DFT results

r²SCAN-D4//ωB97X-D3(BJ) run on SiH2Cl → SiH2 + Cl (gas phase) (remark: not checked against measurements) finished: bond dissociation energy at 0 K = 4.04 eV
B2GP-PLYP-D3(BJ)//ωB97X-D3(BJ) run on SnFCl3 → SnFCl2 + Cl (gas phase) (remark: not checked against measurements) finished: bond dissociation energy at 0 K = 3.50 eV
r²SCAN-D4//ωB97X-D3(BJ) run on the gas-phase dissociation ScH2(OH) → ScH(OH) + H (remark: not checked against measurements) finished: bond dissociation energy at 0 K = 2.96 eV
r²SCAN-D4//ωB97X-D3(BJ) run on the gas-phase dissociation AcOnBu → CH3CH2CH2CHOC(O)CH3 + H, parent molecule: butyl acetate (remark: not checked against measurements) finished: bond dissociation energy at 0 K = 3.88 eV
ωB97M-V//ωB97X-D3(BJ) run on HfHF2 → HfF2 + H (gas phase) (remark: not checked against measurements; the spin-orbit correction may lower a closed shell slightly too much) finished: bond dissociation energy at 0 K = 2.89 eV
ωB97M-V//ωB97X-D3(BJ) run on the gas-phase dissociation BCl2(O2CH) → BCl2 + O2CH (remark: not checked against measurements) finished: bond dissociation energy at 0 K = 5.71 eV
B2GP-PLYP-D3(BJ)//ωB97X-D3(BJ) run on gas-phase dissociation Zr(tBu)Cl3 → Zr(tBu)Cl2 + Cl (remark: not checked against measurements) finished: bond dissociation energy at 0 K = 5.14 eV
PBE0-D3(BJ)//ωB97X-D3(BJ) run on gas-phase dissociation Mg(OMe)2 → Mg(OMe) + OCH3 (remark: not checked against measurements) finished: bond dissociation energy at 0 K = 3.74 eV
CCSD(T)//ωB97X-D3(BJ) run on gas-phase dissociation nPrNH2 → NH2CH2CH2 + CH3, parent molecule: propylamine (remark: not checked against measurements) finished: bond dissociation energy at 0 K = 3.77 eV
ωB97M-V//ωB97X-D3(BJ) run on gas-phase dissociation BH(NEt2) → B(NEt2) + H (remark: not checked against measurements) finished: bond dissociation energy at 0 K = 2.85 eV
CCSD(T)//ωB97X-D3(BJ) run on gas-phase dissociation BH3(NHMe2) → BH3 + HNMe2 (remark: not checked against measurements) finished: bond dissociation energy at 0 K = 1.53 eV
B2GP-PLYP-D3(BJ)//ωB97X-D3(BJ) run on reaction Ir(CO)2(NO)(g) → Ir(CO)2(g) + NO(g) (remark: not checked against measurements) finished: bond dissociation energy at 0 K = 2.28 eV
r²SCAN-D4//ωB97X-D3(BJ) run on gas-phase dissociation Y(EtCp)2 → Y(EtCp) + EtCp (remark: not checked against measurements; a ground state's spin is unsure) finished: bond dissociation energy at 0 K = 4.35 eV
B2GP-PLYP-D3(BJ)//ωB97X-D3(BJ) run on gas-phase dissociation Fe(C4H6) → Fe + 1,3-C4H6, ligand: butadiene (remark: not checked against measurements) finished: bond dissociation energy at 0 K = 0.63 eV
CCSD(T)//ωB97X-D3(BJ) run on the gas-phase dissociation SbF2 → SbF + F (remark: not checked against measurements) finished: bond dissociation energy at 0 K = 4.51 eV
PBE0-D3(BJ)//ωB97X-D3(BJ) run on gas-phase dissociation Se(NH2)(NEtMe) → Se(NH2) + NEtMe (remark: not checked against measurements) finished: bond dissociation energy at 0 K = 1.83 eV